Computed values

- Mo (110), bare, reaction [C8H17S]* + MoCl5 → Cl* + [C8H17S]MoCl4* at a full inhibitor layer of 1-octanethiol (bound by OctSH → C8H17S* + ½ H2; 5.9 per nm²), less one molecule per cell,, cell footprint 1.54 nm², gas pressure set to 10 Pa: transition-state theory on r2SCAN+rVV10 (remark: not checked against measurements; each molecule is taken to wait as the bound ion; from a constrained structure, not a true saddle; the rate leaves out the wait in a deeper state, so may be far too fast; the reference layer relaxed to a lower form; the top may be a constrained point on the way into the layer; with estimated vibrations) common logarithm of the rate coefficient for the reverse process (per second) at 400 °C -12.4, log10 of the reaction probability per impingement at T = 400 °C -2.1
- β-Si3N4 [P63/m], C on N's site next to O on N's site, in its lowest form at each charge: DFT-HSE06 (remark: the pair may not be bound; the supercell may bias an open shell's anisotropy; not checked against measurements) biaxial strain coefficient of the formation energy ((001) plane, tensile strain positive) in charge state +1, Fermi energy at the valence-band maximum -48 meV/%, strain sensitivity of the defect formation energy under [100] uniaxial tensile stress, signed minimum over orientations (q = +1, Fermi level at VBM) -30 meV/%, max ∂E_form/∂ε for [100] uniaxial stress, tension positive, maximum taken over orientations, charge state q = +1, εF = VBM 6 meV/%
- bare amorphous InGaZnO4, surface Zn atom (bonded to 3 O, and to Cl of the adsorbate; 1.7 Å below the adsorbate-free surface's top heavy atom) beside reacted SiCl4 (split into Cl3Si (on O and Zn) and Cl (on Ga)), coverage 0.86 per nm²: PBEsol ΔSCF on r2SCAN+rVV10 geometries (remark: its lab check passed, but had no case like this; one small patch, and a learned potential made the glass; its calibration, in a metal, may not carry over; other products may be lower) Zn 2p3/2 XPS binding energy referred to the vacuum level of the surface before adsorption and calibrated to a single measured peak 1027.47 eV
- YF3 (010) surface, reaction Y* + 3 F* + 2 SiCl4(g) → Y vacancy + YFCl2(g) + 2 SiFCl3(g) at a top Y atom (originally bonded to 8 F), A = 1.66 nm² per surface cell: r2SCAN+rVV10 (remark: this method missed its lab check on which materials etch) overall reaction energy, normalized per atom removed 5.52 eV
- α-alumina, complex of a N-for-O substitution and a N-for-O substitution, charge state +2, C1 symmetry: HSE06 at r2SCAN's lattice bond length r(N–N) in the defect center 1.279 Å
- OSG (SiCOH) with one methyl group per three Si atoms (modeled as Si30C10O55H30), one Cl2 molecule: PBE0-D3(BJ) on r2SCAN+rVV10 geometries (remark: not checked against measurements; the glass is a bond-switching model) solution energy at the most stable site (relative to the free gas, negative if bound, median of 5 cells) -0.49 eV
- polar Pca2₁ ZrO2 containing Sm on 18.8% of cation sites together with compensating O-site vacancies on 4.69% of O sites, no applied stress, random alloy modelled by one Zr26Sm6O61 SQS, single-domain, axis convention: 1 the longest axis, 3 parallel to P on the fluorite-referenced branch: DFT-HSE06 (remark: not checked against measurements; the polar phase is strongly distorted) elastic stiffness C11 287 GPa, elastic stiffness C22 367 GPa, elastic stiffness C33 366 GPa, elastic stiffness C23 125 GPa, elastic stiffness C13 86 GPa, elastic stiffness C12 110 GPa
- polar orthorhombic (Pca21) Hf0.5Zr0.5O2 with Gd on 6.25% of the cation sites, Sc on 6.25% of the cation sites and compensating vacancies on 3.12% of the O sites, stress-free, one quasi-random Hf14Zr14Gd2Sc2O62 cell, single domain, axis 1 the long one and 3 along the polarization as counted from fluorite: r2SCAN+rVV10 (remark: the polar phase is strongly distorted) clamped-ion elastic stiffness C33 442 GPa
- bare Cu(111), reaction H2 → H* + H*, 0.88 nm² cell, gas at 10 Pa: transition-state theory on optB88-vdW//r2SCAN+rVV10 (remark: r2SCAN+rVV10 missed its lab check on barriers) Arrhenius activation energy of the reaction from the adsorbed state at 250 °C 0.58 eV, base-10 logarithm of the unimolecular rate constant from the adsorbed state in s⁻¹ at 250 °C 4.0, common logarithm of the rate coefficient for the reverse process (per second) at 250 °C 5.5, log10 of the reaction probability per impingement at T = 250 °C -7.7
- conversion of adsorbed MoO(NH3) to adsorbed Mo(NH2)(OH) on Mo/N-terminated β-Mo2N(001): rev-vdW-DF2 (remark: this method missed its lab check) Ea from the adsorbed reactant 1.22 eV
- reaction of adsorbed cyclo[CH(O)CHCH2CHCHCH] with adsorbed O to adsorbed cyclo[CCH(O)CHCH2CHCH] and OH on Ir(211): harmonic transition-state theory on r2SCAN+rVV10//rev-vdW-DF2 (remark: the same calculation in rev-vdW-DF2 missed its lab check on barriers) log10 of the forward reaction rate per site in s⁻¹ at unit coverages and 200 °C -3.9, log10 of the forward reaction rate per site in s⁻¹ at unit coverages and 300 °C -0.9, log10 of the forward reaction rate per site in s⁻¹ at unit coverages and 400 °C 1.2, log10 of the reverse rate constant in s⁻¹ at 300 °C, per site at unit coverages 0.7
- a 3-atom Mo cluster on Si(100)-(2×1), with one H on each dimer atom, lowest form found, including any reaction with the surface: rev-vdW-DF2 (remark: the same calculation in r2SCAN+rVV10 missed its lab check; it reacts with the surface, and a lower structure may well be missing) ΔE per atom relative to bulk metal 2.12 eV, average binding energy per atom of the supported cluster, free-atom reference (positive = bound) 4.64 eV
- tetragonal (P42/nmc) ZrO2 with In on 12.5% of the cation sites and compensating vacancies on 3.12% of the O sites, stress-free, one quasi-random Zr28In4O62 cell: r2SCAN+rVV10 (remark: not checked against measurements) smallest pseudocubic lattice constant 5.089 Å, intermediate pseudocubic lattice constant 5.098 Å, longest pseudocubic lattice constant 5.180 Å
- bare, unpassivated (001) surface of the C54 polymorph of TiSi2, C atom (bonded to 2 H, C and Ga; one of 2 alike) of intact adsorbed GaEt3, coverage 0.64 × 10¹⁴ cm⁻²: r2SCAN+rVV10 (remark: the thin slab distorts; the surface is metastable, as it has a lower form; at best metastable, as a reacted form is lower) d_min(C–H) 1.09 Å, longest C–H bond 1.10 Å, d_C-C 1.53 Å, interatomic distance between bonded C and Ga atoms 2.01 Å, Δz above the uppermost heavy atom of the adsorbate-free surface 3.2 Å
- Pt2LuSi2 [I4/mmm]: DFT-PBEsol (remark: not checked against measurements; the lattice has imaginary phonons at 295 K in one or more functionals) ballistic conductance per unit area across the (001) plane 0.736 ×10¹⁵ S/m², ballistic conductance per unit area across the (100) plane 0.621 ×10¹⁵ S/m², ballistic conductance per unit area across the (110) plane 0.606 ×10¹⁵ S/m², ballistic conductance per unit area across the (101) plane 0.657 ×10¹⁵ S/m², ballistic conductance per unit area across the (111) plane 0.625 ×10¹⁵ S/m², ballistic conductance per area, mean over all planes 0.674 ×10¹⁵ S/m²
- NH2 adsorbed on the clean GaAs(110) surface, molecular adsorbate, areal density 0.74 nm⁻²: r2SCAN+rVV10 (remark: this method missed its lab check) adsorbate binding energy Eb (more negative = stronger binding) -1.86 eV
- silicon nitride wet-etch step in which aqueous HF with acetic acid breaks the Si-N bond of the model cluster Si(OH)3-NH2, reactants plus 3 explicit H2O, preformed etchant complex conc. 1 M, associative mechanism: r2SCAN-D4/SMD//B3LYP-D4 (remark: this method missed its lab check; the change with temperature is unreliable; ωB97M-V's Si-N barriers are far below those from measured etch rates) log10(k_Eyring/s⁻¹) per bond at 80 °C with 1 mol/L pre-associated etchant 10.7
- H interstitial defect in the vicinity of the monoclinic HfO2(001)/a-SiO2 interface, 0.6 Å into the monoclinic HfO2 from interface 2, bonded to 1 O at charge +2, bonded to 1 Hf + 1 Si at charge -1: TASK (remark: one site in one model; a metastable level in HSE06; a lower state of another sort isn't counted; the H stays a proton, with its electrons on the stack's own atoms; its depth differs with its charge; the same calculation in HSE06 missed its lab check) Fermi level above the monoclinic HfO2 VBM at which charge states +1 and 0 have equal formation energy 4.55 eV, Fermi level above the monoclinic HfO2 VBM at which charge states 0 and -1 have equal formation energy 2.49 eV
- H_i in a-In-Ga-Zn-O (In:Ga:Zn = 1:3:6), 154-atom supercell, sample 5: r2SCAN + transition-state theory (remark: a learned potential made the glass; the activation energy is too high, to judge by measurements) log10 of the defect diffusion coefficient in cm²/s for charge state +1 at 100 °C -16.4, log10 of the defect diffusion coefficient in cm²/s for charge state +1 at 200 °C -13.4, log10 of the defect diffusion coefficient in cm²/s for charge state +1 at 300 °C -11.5, log10 of the defect diffusion coefficient in cm²/s for charge state +1 at 400 °C -10.1
- B2 CuPd [Pm-3m], r2SCAN-relaxed structure: r2SCAN with spin–orbit coupling average Fermi velocity 6.97 ×10⁵ m/s
- an isolated pair of neutral Kr and Tl atoms, lowest electronic state found, classical scattering by the repulsive part of the potential, by centre-of-mass energy: scalar-relativistic CCSD(T) (remark: not checked against measurements) momentum transfer cross-section σmt at a collision energy of 100 eV 5.50 Å², momentum transfer cross-section σmt at a collision energy of 300 eV 3.47 Å², momentum transfer cross-section σmt at a collision energy of 1000 eV 1.97 Å², momentum transfer cross-section σmt at a collision energy of 3000 eV 1.07 Å²
- aqueous-phase [ReO2F3(H2O)], singlet state, distorted octahedral geometry: B3LYP-D4/C-PCM with no outer waters shortest bond distance d(Re–F) 1.882 Å, d_max(Re–F) 1.936 Å, shortest bond length from Re to oxo 1.685 Å, longest bond length from Re to oxo 1.695 Å, length of the Re–O(aqua) bond 2.249 Å
- wet-etch step in which aqueous H2F3⁻ breaks the Si-O bond of the SiO2 cluster model Si(OSiH3)(OH)2-OSiH3, explicit solvation by 3 further H2O, 1 mol dm⁻³ etchant, by an associative mechanism: B3LYP-D4/C-PCM (remark: this method missed its lab check) increase in Gibbs energy at 25 °C across the pair of points setting the barrier in ωB97M-V 64.5 kJ/mol
- non-crystalline In-Ga oxide of metal composition In:Ga = 1:1, O atom (bonded to 2 In and 1 Ga; 2.73 Å from the defect) at interstitial H (charge -1; as H on metal; nearest metals In at 1.9 Å, In at 2.0 Å, Ga at 2.6 Å, In at 2.9 Å and Ga at 3.4 Å): DFT-r2SCAN (remark: such values missed their lab check; a learned potential made the glass; usually not the lowest form at this charge; includes a lasting rearrangement of the glass) ¹⁷O quadrupolar coupling constant C_Q 4.33 MHz, asymmetry ηQ of the quadrupole coupling tensor 0.47